First-principles data

- LaMg$_{3}$Ru (space group No. 11): r²SCAN DOS(E$_{F}$) 0.57 per eV per atom
- Fe$_{2}$C (space group No. 58): r²SCAN interband part of Im ε(ω) at a photon energy of 0.5 eV 49, interband part of Im ε(ω) at a photon energy of 0.75 eV 38, interband part of Im ε(ω) at a photon energy of 1 eV 36, interband part of Im ε(ω) at a photon energy of 1.25 eV 29, interband part of Im ε(ω) at a photon energy of 1.5 eV 25, interband part of Im ε(ω) at a photon energy of 2 eV 19